Simulation summary

K₂ScTlBr₆ (potassium scandium thallium bromide) (space group R3) was studied in BLYP, where its computed minimum direct energy gap equals 2.934 eV.